We ran HISS on the S-for-N substitution at a threefold N bonded to two Si and one Ga, close to the interface between Si₃N₄ and the polar faces of GaN (amorphous Si₃N₄ on GaN(0001) (Ga face), interface no. 1, 1.3 Å from the interface into the Si₃N₄) (remark: one site in one model; shallow levels aren't counted) and found that its lowest-energy charge state over the entire GaN bandgap is 0.00 e.
When the reaction 2 MoOCl4(g) + 2 SiH4(g) → MoSi2(s) + MoO2Cl2(g) + 3 Cl2(g) + 4 H2(g) is calculated with r2SCAN+rVV10//rev-vdW-DF2 (remark: this method missed its lab check, putting depositions too far uphill), the electronic energy change of the reaction, ΔE is 4.98 eV, the ΔG at 200 °C with each gas at 1 bar is 2.63 eV, the ΔG at 300 °C with each gas at 1 bar is 2.18 eV and the ΔG at 400 °C with each gas at 1 bar is 1.72 eV.
We ran transition-state theory on RPBE with PBEsol's prefactor on a single Mg atom adsorbed at an A-type, square-microfaceted step of Rh(111) (remark: the same calculation in r2SCAN+rVV10 missed its lab check on barriers; only a scale, as the barrier is under 3 kT) and found that its hop frequency per pathway on the terrace at 100 °C is 2.2e+11 s⁻¹, its hop frequency per pathway on the terrace at 250 °C is 4.4e+11 s⁻¹ and its hop frequency per pathway on the terrace at 400 °C is 6.6e+11 s⁻¹.
When the band of the Si-O stretch of OH bonded to Si (mixed with the motion of the slab's own bonds; the lower in wavenumber of 2 such; 4 modes per cell) at the reacting site before the step O-H* + Hf(NEtMe)4 → O-Hf(NEtMe)3* + HNEtMe on amorphous SiO₂ with a surface OH density of 4.1 nm⁻² (slab model with a cell area of 1.5 nm²) is calculated with GGA-PBEsol (remark: such values missed their lab check in r2SCAN+rVV10; one small patch, and a learned potential made the glass), the intensity-weighted centroid of the harmonic frequencies is 944 1/cm.
We ran LAK on r2SCAN geometries on an O atom (neighbours In at 2.03 Å (which has 4 O), In at 2.18 Å (5 O), In at 2.20 Å (5 O); 2.93 Å from the defect) at an O vacancy (charge +1; the missing O was bonded to 2 In and 1 Ga; nearest metals Ga at 1.7 Å, In at 2.3 Å, In at 2.4 Å, In at 3.1 Å and Ga at 3.5 Å) in In-Ga-O in the amorphous phase (In:Ga at. ratio 3:1) (remark: a learned potential made the glass; this form is never the stable one in HSE06) and found that its integrated s spin density within the atom's PAW sphere is 0.004 electrons and its p-electron spin moment of the atom within its PAW sphere is 0.057 electrons.
When the reaction N-H* + Sn(iPr)(NMe2)3 → N-Sn(iPr)(NMe2)2* + HNMe2 (first ligand exchange) on β-Si3N4(0001) with 6.0 NH2 and 6.0 NH per nm² (1.50 nm² cell) is calculated with r2SCAN+rVV10 (remark: charges from the smooth valence density), the atoms-in-molecules (Bader) charge on the reacting hydrogen in the activated complex is 0.48 e and the atoms-in-molecules (Bader) charge on the reacting tin in the activated complex is 1.94 e.
When a Zn atom (bonded to 4 O; 3.35 Å from the defect) at interstitial H (charge -1; as a hydroxyl; nearest metals Zn at 2.2 Å, Zn at 2.4 Å, Zn at 2.5 Å, Zn at 2.5 Å and Zn at 2.6 Å) in In-Zn-O in the amorphous phase (In:Zn at. ratio 1:3) is calculated with r²SCAN (remark: such values missed their lab check; a learned potential made the glass; it may ionize in a larger cell; metals trap two of the electrons, and in HSE06 such forms are almost never as stable as charge +1), the electric quadrupole interaction constant C_Q(⁶⁷Zn) is 13.6 MHz and the quadrupole asymmetry parameter η is 0.60.
We ran HSE06 on r2SCAN geometries on a Ga atom (bonded to 4 O; to 5 O without the defect; 3.83 Å from the defect) at an O vacancy (charge +2; the missing O was bonded to 1 In, 1 Ga and 1 Zn; nearest metals Zn at 1.7 Å, Ga at 1.9 Å, In at 2.3 Å, Ga at 3.5 Å and Ga at 3.8 Å) in a-In–Ga–Zn–O with cation ratio In:Ga:Zn = 2:3:1 (remark: such values missed their lab check; a learned potential made the glass) and found that its ⁷¹Ga quadrupole coupling C_Q (eQV_zz/h) is 23.4 MHz.
When the V_O–Zr_La center in hexagonal lanthana (charge +2, spin 1/2, on the O site with 4 La at a mean 2.39 Å, about C3v symmetry, nucleus: Zr with 6 O at 2.14 to 2.18 Å, part of the defect, 4.04 Å from the atom with the most spin) is calculated with DD-PBE0 on HSE06 geometries (remark: hardly checked against measurements for such a metal; the isotropic part is numerically unsure by about 3 MHz; the isotropic part lacks core polarization), the isotropic ⁹¹Zr HFCC is 4.68 MHz.
We ran r2SCAN+rVV10 on V_O near the SiO₂/Si₀.₇₅Ge₀.₂₅(001) interface, Si₀.₇₅Ge₀.₂₅ strained to Si (0.9 Å into the Si0.75Ge0.25 from interface 1, total charge 0, reaction: among the atoms of Si-Si + NH3, a step that breaks N-H and forms Si-H) (remark: one path at one site in one model; a more direct path may be much lower; not checked against measurements) and found that its apparent activation energy relative to the separated neutral site and gas-phase NH₃ is -0.10 eV.
When a self-supporting film (orientation (112), thickness 1.09 nm) of NbP (niobium phosphide) (I4₁md) (10 atomic planes, asymmetric terminations, Nb-terminated upper surface with an ordered array of 3.4 F adatoms per nm², 300 K, current parallel to [111̄]) is calculated with PBEsol on rescaled r2SCAN geometries (remark: not checked against measurements; functionals differ widely on its moments), the ballistic-limit G/W is 2.70 G₀/nm, the specific ballistic conductance G_b/A is 0.193 ×10¹⁵ S/m², the Sharvin conductance per unit area relative to the bulk value is 5.01, the relative conductivity σ/σ_bulk (constant-τ approximation, same τ for both) is 2.90 and the G_bal/G_bal,clean along the same crystal direction is 1.13.
We ran r²SCAN on an isolated [21̄1̄0] wire in vacuum, 1.08 nm in diameter, of Ni₂Al₃ (P3̄m1) (periodic Al₁₆Ni₁₁ cell of 27 atoms, current parallel to the wire at 300 K, weighted by atomic-sphere projections) and found that its relative contribution of under-coordinated atoms to the ballistic conductance is 78.0 %.
We ran GGA-PBEsol on Pd replacing Ru at the 1/3⟨11-20⟩(0001) edge dislocation in Ru (ruthenium metal) (P6₃/mmc) (Burgers vector b = 1/3⟨11-20⟩, dislocation line ∥ ⟨1-100⟩, glide plane (0001), defect spacing along the line 9.3 Å) and found that its Pd nearest-neighbour distance in bulk is 2.66 Å and its q_Löwdin(Pd), bulk is 0.30 e.
When the Si-O bond-breaking step in wet etching of SiO₂ (modeled by the Si(OSiH₃)F₂-OSiH₃ cluster) by liquid water (associative mechanism, in pure water, 2 extra water molecules treated explicitly) is calculated with ωB97M-V/C-PCM//B3LYP-D4 (remark: this method missed its lab check; in ωB97M-V/SMD it lies below a neighboring minimum, so is no barrier from that side), the ΔG(TS3, H transfer) vs. separated reactants at 25 °C is 50.6 kJ mol⁻¹ and the Gibbs free energy of the fourth transition state (Si-O bond cleavage) relative to the separated reactants at 25 °C is 46.1 kJ mol⁻¹.
When the reaction N2H4(g) → N2H3* + H* (dissociative adsorption; N2H3 goes to the In adatom and H to the N rest atom) at an adatom and the nearest rest atom (bare In and bare N) on bare InN(0001̄)-2×2 surface with In adatoms (1.30 nm² simulation cell) is calculated with RPBE//r2SCAN+rVV10 (remark: not checked against measurements), the adsorption energy before reaction (negative if bound) is -0.74 eV and the reaction energy with the separated reactants as the zero of energy, to the product is -1.87 eV.
We ran HSE06 on r2SCAN+rVV10 geometries on antipolar orthorhombic (Pbca) Hf0.5Zr0.5O2 with S on 1.56% of the anion sites (zero external stress, random alloy modelled by one Hf₁₆Zr₁₆O₆₃S SQS) (remark: not checked against measurements) and found that its total energy difference with respect to the polar Pca2_1 polymorph is -13.1 meV per formula unit.
When the second intermediate along the reaction coordinate for Si–O cleavage by HF₂⁻ in water (SiO₂ modeled as a Si(OSiH₃)(OH)₂-OSiH₃ cluster) (6 further explicit waters, etchant at 1 mol/L, associative path; at this point: adduct) is calculated with B3LYP-D4/C-PCM, the length of the Si–O bond to the leaving group is 2.001 Å, the new-bond length d(Si–F) is 1.679 Å and the angle of the new bond relative to the bond to the leaving group is 177 deg.
We ran CCSD(T)//ωB97X-D3(BJ) on the gas-phase dissociation Cr(acac) → Cr + acac (acac: acetylacetonato) (remark: not checked against measurements) and found that its bond dissociation energy at 0 K is 3.64 eV.
We ran r2SCAN+rVV10 with HSE06 band edges on interstitial As in Bi3SbTe6 (R-3m) (an ordered alloy, with the pure elements as reservoirs) (remark: a lower state may be missing; not checked against measurements) and found that its formation energy (E_F = E_g/2) is 1.74 eV and its equilibrium charge state for a mid-gap Fermi level is 3 e.
When a short-circuited VN(111)/ZnO(0001)/VN(111) capacitor with a wurtzite film and V-terminated electrodes (single-domain model, film thickness of 8 cation planes, VN (rock salt) epitaxially strained to the film) is calculated with LDA on r2SCAN+rVV10 geometries (remark: the same calculation in HSE06 missed its lab check; an electrode reconstructed; an interface reacted; carriers spilled into the film in r2SCAN+rVV10, so barriers and fields reflect a pinned band edge, not the interface), the electron Schottky barrier height with polarization pointing away from the interface is -1.08 eV, the Schottky barrier for electrons Φ_Bn (P toward the contact) is -0.13 eV, the p-type Schottky barrier with polarisation pointing away from the interface is 1.83 eV and the E_F − E_V at the interface that the polarisation points towards is 0.88 eV.
When interstitial chlorine (Clᵢ) diffusion in Hf (hafnium) (P6₃/mmc) is calculated with r2SCAN+rVV10 on rescaled r2SCAN geometries (remark: not checked against measurements), the migration barrier for 3D diffusion without ZPE correction is 2.23 eV and the activation energy for three-dimensional migration including r2SCAN zero-point energy is 2.21 eV.
When an F atom (in ClF2; bonded to Cl) of reacted ClF3 (split into ClF2 (on Hf and O) and F (on Hf)) on surface-hydroxylated m-HfO₂(001) (7.6 OH_br/nm²) (adsorbed at an areal density of 0.95/nm²) is calculated with r2SCAN+rVV10 (remark: other products may be lower), the interatomic distance between bonded F and Cl atoms is 1.68 Å and the height h above the top non-H atom of the adsorbate-free slab is 1.9 Å.
We ran r2SCAN+rVV10 on the etch step *Al + *NH + HF(g) + NH3(g) → *Al-F + *NH-H + NH3(g) (HF splitting its H-F bond over Al and NH, with NH3 as the proton's relay) on F/H-terminated AlN(101̄0) (one F per surface Al, one H per surface N) (lateral cell size: 0.93 nm²) (remark: the product has a lower form) and found that its d(Al–F) of the new bond in the product is 1.72 Å and its d(N–H) of the new bond in the product is 1.04 Å.
We ran RPBE+D4 on Ge at the coincidence interface between Cu(111) and bilayer graphene (solute coverage of one atom per 0.66 nm², surface unit cells matched 12:13, relative rotation 16.1°, -1.5% and -1.5% strain on graphene) (remark: the same calculation in r2SCAN missed its lab check; an idealized interface, with no sites tried inside the graphene; its dispersion energy is unsure; its electronic state is unsure) and found that its change in ideal cleavage energy per impurity atom with the impurity staying on graphene (Rice–Wang, negative if weakening) is 4.01 eV.
When a Ga atom (bonded to 4 O; 3.62 Å from the defect) at interstitial H (charge +1; as a hydroxyl; nearest metals Zn at 2.4 Å, Ga at 2.4 Å, Zn at 2.5 Å, Zn at 2.7 Å and Ga at 2.9 Å) in Ga-Zn-O in the amorphous phase (Ga:Zn at. ratio 1:2) is calculated with r²SCAN (remark: not checked against measurements; a learned potential made the glass; without the cell's charged background, about 0.2 eV higher per unit of positive charge; with the core hole its sign may differ), the initial-state ΔBE(Ga 1s) vs. the Ga mean in the defect-free film is 0.38 eV and the initial-state Ga 1s core-level shift (CLS) from the same atom's binding energy in the pristine structure is 0.08 eV.
We ran RPBE ΔSCF on r2SCAN+rVV10 geometries on a surface Al atom (bonded to 8 Al, and to O of the adsorbate; 0.2 Å above the adsorbate-free surface's top heavy atom; one of 2 alike) beside intact adsorbed RuO4 on clean Al(111) surface (adsorbed at an areal density of 0.91/nm²) (remark: its lab check passed, but had no case like this; at best metastable, as a reacted form is lower) and found that its E_B(Al 2p3/2) (E_F = 0, calibrated to one experimental line) is 72.74 eV and its Al 2p3/2 CLS relative to the substrate component is 0.09 eV.
When an O atom (neighbours Ga at 1.79 Å (which has 4 O), Zn at 1.91 Å (4 O), Zn at 1.94 Å (4 O)) in a-In–Ga–Zn–O with cation ratio In:Ga:Zn = 1:3:6 (defect-free, melt-quenched sample 6, broadened by 1 eV, energy scale aligned to the experimental peak of ZnO) is calculated with r2SCAN with half a core hole (remark: not checked against measurements; a learned potential made the glass), the X-ray absorption cross section at the single peak of the oxygen K edge is 1.33 Mb.
When a Cl atom (bonded to 4 Ta of the surface; one of 2 alike) of the adsorbed product of the step TiCl3* → TiCl2* + Cl* (earlier: TiCl4 dissociates at its bond to Cl) on clean Ta(110) surface (adsorbed at an areal density of 0.81/nm²) is calculated with PBEsol ΔSCF on r2SCAN+rVV10 geometries (remark: its lab check passed, but had no case like this; may be in another magnetic state; the product may have lower forms), the E_B(Cl 2p3/2) (E_F = 0, calibrated to one experimental line) is 199.92 eV.
When an In atom (bonded to 5 O; 3.81 Å from the defect) at an O vacancy (charge 0; the missing O was bonded to 1 In and 2 Ga; nearest metals Ga at 1.4 Å, In at 1.9 Å, Ga at 2.2 Å, In at 3.6 Å and Ga at 3.7 Å) in In-Ga-O in the amorphous phase (In:Ga at. ratio 1:1) is calculated with LAK on r2SCAN geometries (remark: such values missed their lab check, which had only other elements; a learned potential made the glass), the ¹¹⁵In C_Q is 206 MHz.
We ran optB86b-vdW on a bilayer of WSiGeN4 (N-Ge-N-W-N-Si-N from the bottom) on WSi2N4 in AbBcBbA CaAbAaC stacking (site letters run upward, cations lowercase and anions uppercase, layers constrained to equal in-plane lattice constants) (remark: not checked against measurements) and found that its absolute VBM position (referenced to the vacuum above) is -4.775 eV and its conduction band edge with respect to the vacuum level above the slab is -3.363 eV.
When an added S atom (bonded to 1 Si at 2.06 Å and 1 Ge at 2.31 Å with an angle of 96°; 0.1 Å into the Si0.75Ge0.25 from the Si0.75Ge0.25/SiO2 interface at the channel's upper face) at a Si dangling bond (backed by one Ge, one O and one Si) with added S (charge +1; at the Si0.75Ge0.25/SiO2 interface at the channel's upper face) in a stack of HfO2/SiO2 on Si0.75Ge0.25(001) strained to Si is calculated with PBEsol ΔSCF on HSE06 geometries (remark: atoms' shifts narrowly missed their lab check; one small model of the interface; the alloy is an ordered stand-in; the defect has rebonded away from its first site), the S 2p3/2 line position on the binding-energy scale (Si₀.₇₅Ge₀.₂₅ VBM at zero, calibrated to one measured line) is 162.14 eV.
When the gas-phase reaction MoCp2 + B(OH)(OSiH3)2 → MoH(OB(OSiH3)2)Cp2 (second reactant: a molecular model of boron's hydroxyl; surface modeled: silica) is calculated with PBE0-D3(BJ)//ωB97X-D3(BJ) (remark: not checked against measurements), the enthalpy of reaction at 298 K is -99.6 kJ mol⁻¹.